Formula, Space group, Method, Remark, Total-energy difference E − E_I41/a [meV/atom]
ZnNi2O4, Cmcm, DFT-r2SCAN, not the ground state; doubtful: it includes the strain energy of another functional's geometry, 177.4
ordered Hf0.5Zr0.5O2, Cmmm, DFT-PBE, doubtful: it includes the strain energy of another functional's geometry, -9.55